First-principles data

With r²SCAN+rVV10, we obtain for one Bi atom on a free-standing trigonal-prismatic (1H) WS2 monolayer with two adjacent S top-bottom pairs missing (remark: this method missed its lab check) a transition-state energy relative to the isolated atom, for passage through the sheet of 1.86 eV, an energy change on moving one Bi atom from the bulk to the transition state for crossing the sheet of 4.40 eV and a saddle-point energy for permeation through the sheet, relative to an adatom on the pristine sheet of 2.13 eV.

Calculations on the ligand-exchange equilibrium [Ti(OH)4(H2O)2] + H4SiO4 ⇌ [Ti(H3SiO4)(OH)3(H2O)2] + H2O in water (ligand, in any protonation state: silicate) with ωB97M-V/SMD//B3LYP-D4 with 12 explicit outer waters (remark: not checked against measurements, and ωB97M-V/SMD's mean absolute error on binding constants is 1.8 log units) yield a log10 equilibrium constant (25 °C) of 2.9 and a standard reaction Gibbs energy at 25 °C of -16.7 kJ/mol.

With r²SCAN ΔSCF, we obtain for a B_As center in GaAs (gallium monoarsenide) (charge -2, atom: As with 4 Ga at 2.45 to 2.53 Å, 3.9 Å from the defect) (remark: such values missed their lab check; one k-point can split like atoms by about 0.3 eV) an As 3d XPS chemical shift relative to the defect-free host of -0.57 eV, an initial-state contribution to the As 3d core-level shift relative to the perfect crystal of -0.55 eV and a ΔEB(As 3d) due to final-state effects (vs. the pristine host) of -0.02 eV.

With LAK on r²SCAN geometries, we obtain for an O atom (bonded to 3 In; 3.43 Å from the defect) at an O vacancy holding one H (charge +1; as H on metal; the missing O was bonded to 4 In; nearest metals In at 2.1 Å, In at 2.2 Å, In at 2.8 Å, Zn at 3.2 Å and In at 3.2 Å) in amorphous In-Zn oxide (In:Zn = 1:1) (remark: such values missed their lab check; a learned potential made the glass; includes a lasting rearrangement of the glass) an oxygen-17 quadrupolar coupling C_Q of 5.18 MHz.

Calculations on an interstitial O2 molecule in amorphous Ga-Zn oxide (Ga:Zn = 1:5) (mean over sites beside voids, Fermi level at the conduction band minimum, against O2 gas) with DD-PBE0 (remark: a learned potential made the glass; not checked against measurements, and a related check on crystals missed; without dispersion) yield a ΔEf (charge 0) of 0.86 eV, a ΔEf (charge -1) of -0.55 eV and a ΔEf (charge -2) of -1.68 eV.

Calculations on w-Al0.67Sc0.33N with Ca at 12.5% of the metal sites and charge-balancing vacancies at 4.17% of the N sites (stress-free, one quasi-random Al26Sc16Ca6N46 cell) with HSE06 (remark: not checked against measurements) yield a cell length a of 3.384 Å and a lattice parameter c of 4.907 Å.

With PBE0-D3(BJ), we obtain for gaseous Hf(iPr)4 a molecular dipole moment of 0.25 D, an energy of the highest-lying occupied molecular orbital of -6.37 eV, a calculated ΔE_HOMO-LUMO of 5.90 eV, an E_ZPE of 959.4 kJ/mol, an entropy at 298 K and standard pressure of 659 J/(mol K) and a harmonic IR peak position of the most intense band of 3000 cm⁻¹.

With PBEsol on HSE06 geometries, we obtain for a V_Zr center in tetragonal ZrSiO4 (zirconium(IV) silicate) [I41/amd] (charge +1, spin 1/2, about C1 symmetry, nucleus: Zr with 8 O at 2.09 to 2.30 Å, 4.21 Å from the atom with the most spin) (remark: the state is in doubt; the isotropic part is numerically unsure by about 3 MHz; the isotropic part lacks core polarization) a ⁹¹Zr Fermi contact term A_iso of 0.90 MHz.